First-principles data

## reaction Ni(C2H4)(g) + e⁻ → Ni⁺(g) + C2H4(g) + 2e⁻
r2SCAN-D4//ωB97X-D3(BJ) results
remark: not checked against measurements
thermochemical threshold energy at 0 K: 9.83 eV

## Ru(0001)-p(2×2)-O (θ = 1/4, hcp sites), N atom (bonded to 2 C and Si) of intact adsorbed SiH3(NiPr2), coverage 0.99 per nm²
PBEsol ΔSCF on r2SCAN+rVV10 geometries results
remark: its lab check passed, but had no case like this; at best metastable, as a reacted form is lower; the hole is probably overscreened in this small cell
core-level N 1s binding energy (from the Fermi level, calibrated to one measured line): 398.14 eV

## an extra Li atom in porous organosilicate glass (SiCOH) with two methyl groups to three Si, Fermi level at mid-gap
PBEsol on r2SCAN geometries results
remark: not checked against measurements; the glass is a bond-switching model
most stable charge state: 1 e

## alpha-quartz silica, substitutional Sn impurity at the Si site complexed with an O-site vacancy (Sn_Si–V_O), charge -1, spin 1/2, about C1 symmetry, nucleus: O with 1 Si at 1.57 Å and 1 Sn at 2.04 Å, 2.04 Å from the atom with the most spin
HSE results
net p spin on the atom (in its PAW sphere): 0.069 electrons

## one copper atom on free-standing monolayer 1H-WS2 with a vacancy of one tungsten and all its six sulfur neighbours
r2SCAN+rVV10 results
remark: not checked against measurements; the empty opening is metastable; the atom falls into the opening, which then holds it; leaving the opening costs more
barrier to pass through the sheet from where it lands: 0.00 eV

## gas-phase reaction SnMe3(NEtMe) → SnMe3(NHMe) + C2H4
ωB97M(2)//PBE0-D3(BJ) results
remark: not checked against measurements
activation enthalpy at 298 K (one step): 251.6 kJ/mol

## amorphous La2Si2O7, reaction Si-O + H2O → Si-OH + H-O of one molecule with one Si-O bond, at one 1.61 Å bond picked for a low transition state, with the attacked Si bonded to 4 O, and the leaving O to 1 Si and 2 La at angles of 115° and 144° to the bond
rev-vdW-DF2 on r2SCAN+rVV10 geometries results
remark: not checked against measurements; a learned potential made the glass; other bonds change too; the search is unsure in glasses with a metal
energy of the molecule beside the bond before it reacts (relative to the free gas and the empty glass): -0.29 eV

## outward H diffusion at NiSi2(111) (Si-terminated), 2.0 H atoms/nm², from its most stable site up to 2.58 Å deep to that on the surface, no tunneling
r2SCAN+rVV10 + harmonic transition-state theory on rescaled rev-vdW-DF2 geometries and vibrations results
remark: not checked against measurements
log10 of the rate constant in s⁻¹ (200 °C): 10.8
log10 of the rate constant in s⁻¹ (300 °C): 11.2
log10 of the rate constant in s⁻¹ (400 °C): 11.6

## gas-phase reaction ScEt3 + NH3 → ScEt2(NH2) + C2H6
ωB97M(2)//PBE0-D3(BJ) results
remark: not checked against measurements
reaction enthalpy at 298 K: -126.0 kJ/mol

## the aqueous conversion of [Cu(H2NSO3)(H2O)3] (tetrahedral, singlet, ligand bound by 1 amide N) to [Cu(H2NSO3)(H2O)2] (T-shaped, singlet, ligand bound by 1 amide N), balanced by liquid water; ligand, in any protonation state: sulfamate
ωB97M-V/SMD//B3LYP-D4 with 12 explicit outer waters and a learned potential's vibrations results
remark: not checked against measurements; unsure by about 10 kJ/mol
standard Gibbs energy change at 25 °C: 5.0 kJ/mol

## the reaction AlBrI3* → AlBrI2* + I* on Al-terminated Al3Ta(110)
rev-vdW-DF2 results
remark: an earlier saddle may be higher
Al-I distance in the transition state (breaking bond): 3.76 Å
magnitude of the transition state's imaginary frequency (rigid slab): 16 cm-1
net Bader charge on the adsorbate in the transition state: -1.52 e
zero-point correction to the forward barrier: 0.00 eV

## m-hafnium oxide, substitutional C impurity at the O site (C_O), on the O site with 3 Hf neighbours at a mean 2.08 Å, net spin 0 μB at charge +6 and 1 μB at charge +5
HSE results
remark: it has rearranged away from the named sites; one charge is never the lowest (negative U); an unsure charge correction; other motions may carry the capture; such barriers missed their lab check, and real ones can be far lower
Marcus capture barrier (electron capture at charge +6): 0.14 eV